orthorhombic Ga2 Ge1 Mg1 N4 (Amm2, No. 38) / DFT-PBEsol (remark: doubtful: it relaxed to a cell whose proportions differ from the given one's by over 8%) / energy relative to the I-42m order 109.8 meV/atom
orthorhombic Li1 O4 Sc1 Zn2 (Ama2, No. 40) / hybrid DFT (HSE06) / energy relative to the I-42m order 18.58 meV/atom
triclinic ordered CuGa0.5Al0.5S2 (P1, No. 1) / MACE-MPA-0 (machine-learned potential) / energy relative to the I-42m order 35.30 meV/atom
tetragonal Ag1 Al1 Mg2 S4 (I-4, No. 82) / SCAN0 (remark: doubtful: it includes the strain energy of another functional's geometry) / energy relative to the I-42m order 15.66 meV/atom
orthorhombic Ag2 Cu1 Sb1 Se4 (Pmm2, No. 25) / DFT (LDA) (remark: doubtful: it includes the strain energy of another functional's geometry) / energy relative to the I-42m order 54.39 meV/atom
orthorhombic Cd1 Cu2 Se4 Ti1 (Pmm2, No. 25) / DFT-PBEsol / energy relative to the I-42m order 32.94 meV/atom
orthorhombic Cd1 Cu2 Sn1 Te4 (Aem2, No. 39) / r2SCAN+SOC (remark: doubtful: it includes the strain energy of another functional's geometry) / energy relative to the I-42m order 53.59 meV/atom
orthorhombic Ag3 Bi1 O4 (Amm2, No. 38) / DFT (r2SCAN) (remark: doubtful: it includes the strain energy of another functional's geometry) / energy relative to the I-42m order -2.532 meV/atom
Ag2Li2TiS4 (C2) / MS-B86bl (remark: doubtful: it includes the strain energy of another functional's geometry) / energy relative to the I-42m order -29.65 meV/atom
orthorhombic Ag3 Bi1 Se4 (Pmm2, No. 25) / SOGGA (remark: doubtful: it includes the strain energy of another functional's geometry) / energy relative to the I-42m order 33.45 meV/atom
orthorhombic ordered HgSe0.5Te0.5 (I212121, No. 24) / SCAN+rVV10 (remark: doubtful: it includes the strain energy of another functional's geometry) / energy relative to the I-42m order -0.558 meV/atom
orthorhombic ordered Cd0.75Hg0.25Te (Amm2, No. 38) / DFT (r2SCAN) / energy relative to the I-42m order -0.558 meV/atom
orthorhombic As1 Cu3 S4 (Pmm2, No. 25) / PET-OMat-S (machine-learned potential) / energy relative to the I-42m order 64.70 meV/atom
MgAg2GeSe4 (Aem2) / DFT-PBEsol / energy relative to the I-42m order 61.93 meV/atom
Li2HgBr4 (Ama2) / DFT (r2SCAN) / energy relative to the I-42m order 12.09 meV/atom
orthorhombic Hf1 Pt4 Sb4 Ti2 (Aem2, No. 39) / TPSS (remark: doubtful: it includes the strain energy of another functional's geometry) / energy relative to the I-42m order -3.318 meV/atom